Calculated properties

At the MGGAC level, 1T-platinum(IV) selenide (P-3m1) shows a density of states within about 0.4 eV of the Fermi energy of 0.127 states/eV per atom.

At the PBEsol level, a (110)-oriented surface of Pd₃Te₂ (Cmcm) (11.1 Å film) shows a work function Φ of 4.7 eV.

According to r²SCAN, Pb4GeTe5 (R-3m) has a lattice constant a of 4.531 angstrom, a lattice parameter c of 55.94 angstrom, a crystallographic density Dx of 7.711 g/cm³, a mean nearest-neighbour (NN) spacing of 3.194 angstrom and a separation of the closest pair of atoms of 3.064 angstrom.

According to r²SCAN, a sulfur-on-phosphorus substitution in Y₂PTe (R3m) (14.3% S) has a lattice constant a of 4.074 angstrom, a lattice parameter c of 21.66 angstrom, a mean distance between the dopant and its 6 nearest neighbours of 2.813 angstrom and a volumetric strain based on volume per atom of -0.539 %.

According to Stillinger-Weber (force field), Cd3HgSSe3 (Amm2) has a cell volume per atom of 27 Å³/atom.

At the PBEsol level, In₈As₃Sb₅ (P-1) shows a density of states within about 0.4 eV of the Fermi energy of 0.542 states/eV per atom, a Voigt–Reuss–Hill shear modulus of 16.50 GPa, an E_VRH of 45.32 GPa and a Poisson's ratio from the Hill-averaged bulk and shear moduli of 0.373.

According to HSE06, a neutral Sn vacancy in ZrRu2Sn (Fm-3m) (32-atom cell, from the pure elements) (remark: doubtful: it includes the strain energy of another functional's geometry) has a ΔEf of 6.7 eV.

According to r²SCAN, a lithium-on-mercury substitution in Zn₂HgCdSe₄ (Pmm2) (1 in 4) has a lattice constant a of 4.114 angstrom, a b-axis lattice constant of 8.228 angstrom, a lattice parameter c of 5.983 angstrom, a mean distance between the dopant and its 4 nearest neighbours of 2.513 angstrom and a volumetric strain based on volume per atom of -1.775 %.

According to r²SCAN, Pd substituting for Pb in rock-salt PbSe (Fm-3m) (1 in 16) (remark: doubtful: the moment doesn't fit the electron count, so bands are partly filled on this k-mesh) has a net spin magnetic moment per cell of 1.25 μB and a largest on-site spin moment of 0.695 μB.

According to LDA, Cs2K2Mg4SbAs3 (I4mm) (remark: doubtful: it includes the strain energy of another functional's geometry) has a heat of formation of -0.7 eV atom⁻¹.

According to MS0, a thin (100)-oriented layer of InSrN (about 10 Å thick (on the ordered crystal's own axes), with Li for the outermost In) has a density of states within about 0.2 eV of the Fermi energy of 0.648 states/eV per atom.

At the r²SCAN level, the (11-20) surface of PtAgCu2 (R-3m) (4.1 Å film) shows a surface energy of 1.7 J/m^2.

According to HISS, a thin (110)-oriented layer of SnPb₃Se₄ (about 12 Å thick ({100} on the underlying cubic axes), with Cd for the outermost Sn) has an ionization potential of 4.5 eV.

According to SevenNet-0 (machine-learned potential), Al₂Tl₂Li₄SeS₇ (P1) has a heat of formation of -0.9 eV atom⁻¹.

At the r²SCAN+D4 level, a (010)-oriented surface of Rb₅H₃Cl₂ (C2/m) (8.7 Å film) (remark: doubtful: the cells may differ in a second way, such as a distortion that only some of them made, so their differences needn't come from the stated change) shows an ionization potential of 3.7 eV.

According to HSE06, a (10-10)-oriented surface of CuHf₆As₂ (P-62m) (6.3 Å film) has a calculated band gap of 0.0 eV.